When tetragonal BaCdSbF in P4/nmm, no. 129 is calculated with DFT-HSE06, the calculated minimum direct band gap is 0.87 eV and the calculated fundamental gap including spin–orbit effects is 0.64 eV.
We ran DFT-HSE06 on rhombohedral SrGa₂As₂O₇ in R32, no. 155 and found that its calculated minimum direct band gap is 5.52 eV and its calculated fundamental gap including spin–orbit effects is 5.37 eV.
Measurements on Ca2SnO4 (Pbam) find a band gap of 5.05 eV. We ran DFT-HSE06 on Ca2SnO4 in Pbam and found that its calculated minimum direct band gap is 4.57 eV and its calculated fundamental gap including spin–orbit effects is 4.50 eV.
In the lab, TlInTe2 (I4/mcm) shows a band gap of 0.86 eV (indirect). We ran DFT-HSE06 on tetragonal TlInTe₂ and found that its calculated minimum direct band gap is 1.21 eV and its calculated fundamental gap including spin–orbit effects is 0.98 eV.
We ran DFT-r2SCAN on orthorhombic CaSc₂O₄ in Pnma, no. 62 and found that its calculated minimum direct band gap is 4.03 eV.
When orthorhombic InGa₂N₃ in Cmc2₁, no. 36 is calculated with DFT-HSE06, the calculated minimum direct band gap is 2.16 eV and the calculated fundamental gap including spin–orbit effects is 2.16 eV.
We ran DFT-r2SCAN on alumotantite (AlTaO₄) and found that its calculated minimum direct band gap is 3.94 eV.
When monoclinic ordered MgSiAs₀.₅P₁.₅ in C2, no. 5 is calculated with DFT-HSE06, the calculated minimum direct band gap is 1.93 eV and the calculated fundamental gap including spin–orbit effects is 1.92 eV.